Calculated properties

## lanthanum nickel borocarbide (LaNi$_2$B$_2$C) (I4/mmm)
DFT (PBE) results
ρλ along the c-axis: 18.89 10⁻¹⁶ Ω m²

## Be (P63/mmc)
DFT (PBE) results
ρλ along the c-axis: 25.12 10⁻¹⁶ Ω m²

## LaHg2 (P6/mmm)
DFT (PBE) results
ρλ along the c-axis: 7.719 10⁻¹⁶ Ω m²

## nickel subselenide (Ni$_3$Se$_2$) (R32), constrained to the Ni$_3$S$_2$ lattice
DFT (PBE) results
ρλ along the c-axis: 16.98 10⁻¹⁶ Ω m²